formula & space group & system & functional & N(E) within ~0.4 eV of E$_F$ [states/eV per atom] \\
\hline
Ti5Se4 & I4/m & Sn substituting for Ti (7-fold site), 1 in 15 & PBEsol & 0.672 \\